Simulation summary

| crystal | space group | theory | height of the branch point above the valence-band top [eV] |
|---|---|---|---|
| TlIn5S6 | P21/m, no. 11 | an estimate of the branch point (r2SCAN) | 0.52 |
| wurtzite cadmium telluride | - | an estimate of the branch point (r2SCAN+rVV10) | 0.85 |
| Ca3AlAs3 | Pnma | an estimate of the branch point (r2SCAN) | 0.52 |
| BaCdPF | P4/nmm, no. 129 | an estimate of the branch point (r2SCAN+rVV10) | 0.07 |
| chalcopyrite cadmium silicon arsenide | I-42d, no. 122 | an estimate of the branch point (r2SCAN) | 0.24 |
| BaSiS3 | P21/c | an estimate of the branch point (r2SCAN+rVV10) | 1.52 |
| AlGeTe3 | R-3 | an estimate of the branch point (r2SCAN+rVV10) | 0.54 |
| Ga3O3(PO4) | R3m | an estimate of the branch point (r2SCAN) | 3.64 |
| Ca6Sn2O | Fm-3m | an estimate of the branch point (r2SCAN) | 0.10 |
| strontium gallate | P21/c, no. 14 | an estimate of the branch point (r2SCAN) | 3.25 |
| CdTeI | C2/m, no. 12 | an estimate of the branch point (r2SCAN+rVV10) | 0.69 |
| zinc silicate phase II | - | an estimate of the branch point (r2SCAN) | 3.37 |